First-principles data

According to transition-state theory on HSE06-D3(BJ)//r²SCAN+rVV10, the reaction O-WCl4* + Si2H6 → O-WHCl3* + SiH2(SiH3)Cl (ligand swap with a co-reactant; following O-H* + WCl5 → O-WCl4* + HCl; the grafted W is bonded to one O and one OH of the surface) on low-cristobalite SiO2(101) with 4.9 single silanol groups per square nanometre (1.63 nm² surface cell) (remark: not checked against measurements; the reference surface relaxed to a lower form) has a log10 of the rate of crossing the barrier in s⁻¹ (from the gas at 1 Torr, per free site, 100 °C) of -3.1, a log10 of the rate of crossing the barrier in s⁻¹ (from the gas at 1 Torr, per free site, 200 °C) of -1.9, a log10 of the rate of crossing the barrier in s⁻¹ (from the gas at 1 Torr, per free site, 300 °C) of -1.1, a log10 of the rate of crossing the barrier in s⁻¹ (from the gas at 1 Torr, per free site, 400 °C) of -0.5, a log10 of the rate constant of crossing the barrier in s⁻¹ (from the adsorbed state, 100 °C) of 1.8 and a log10 of the rate constant of crossing the barrier in s⁻¹ (from the adsorbed state, 200 °C) of 4.1.

According to transition-state theory on RPBE//r²SCAN+rVV10, the etch step Cl2(g) → Cl (on a further Si and its neighbour Si) + Cl (on the site's own Si), with the surface's Si-Si parted (the first reaction of Cl2 near the Si-Si chain bond of (*Si)(*SiF)2SiF) on F-terminated Si(110) (one F per surface Si atom) (1.25 nm² surface cell) (remark: r2SCAN+rVV10 missed its lab check on barriers; a higher saddle may lie on the way; another bond may react more easily) has a log10 of the rate of crossing the barrier in s⁻¹ (from the gas at 1 Torr, per free site, 25 °C) of -20.3, a log10 of the rate of crossing the barrier in s⁻¹ (from the gas at 1 Torr, per free site, 250 °C) of -10.7 and a log10 of the rate of crossing the barrier in s⁻¹ (from the gas at 1 Torr, per free site, 600 °C) of -5.4.

At the transition-state theory on ωB97M-V//r²SCAN+rVV10 level, the reaction O-H* + SiH2Cl2 → O-SiH2Cl* + HCl (first ligand exchange) on Ge(100)-(2×1) with OH-Ge-Ge-H dimers, all oriented the same way along the row (1.28 nm² surface cell) (remark: r2SCAN+rVV10 missed its lab check on barriers) shows a log10 of the rate of crossing the barrier in s⁻¹ (from the gas at 1 Torr, per free site, 100 °C) of 4.3, a log10 of the rate of crossing the barrier in s⁻¹ (from the gas at 1 Torr, per free site, 200 °C) of 3.5, a log10 of the rate of crossing the barrier in s⁻¹ (from the gas at 1 Torr, per free site, 300 °C) of 3.0, a log10 of the rate of crossing the barrier in s⁻¹ (from the gas at 1 Torr, per free site, 400 °C) of 2.7, a log10 of the rate constant of crossing the barrier in s⁻¹ (from the adsorbed state, 100 °C) of 9.9 and a log10 of the rate constant of crossing the barrier in s⁻¹ (from the adsorbed state, 200 °C) of 10.5.

According to transition-state theory on r²SCAN+rVV10, the reaction N-Ta(NH2)2(NMe2)2* + NH3 → N-Ta(NH2)3(NMe2)* + HNMe2 (co-reactant's ligand exchange; following N-H* + Ta(NMe2)5 → N-Ta(NMe2)4* + HNMe2 and then N-Ta(NMe2)4* + NH3 → N-Ta(NH2)(NMe2)3* + HNMe2 and then N-Ta(NH2)(NMe2)3* + NH3 → N-Ta(NH2)2(NMe2)2* + HNMe2; the grafted Ta is bonded to one NH of the surface) on β-Si3N4(0001) (NH2: 6.0/nm², NH: 6.0/nm²) (1.50 nm² supercell) (remark: this method missed its lab check on barriers) has a log10 of the rate of crossing the barrier in s⁻¹ (from the gas at 1 Torr, per free site, 100 °C) of -2.8, a log10 of the rate of crossing the barrier in s⁻¹ (from the gas at 1 Torr, per free site, 200 °C) of -1.8, a log10 of the rate of crossing the barrier in s⁻¹ (from the gas at 1 Torr, per free site, 300 °C) of -1.2, a log10 of the rate of crossing the barrier in s⁻¹ (from the gas at 1 Torr, per free site, 400 °C) of -0.7, a log10 of the rate constant of crossing the barrier in s⁻¹ (from the adsorbed state, 100 °C) of 1.7 and a log10 of the rate constant of crossing the barrier in s⁻¹ (from the adsorbed state, 200 °C) of 3.8.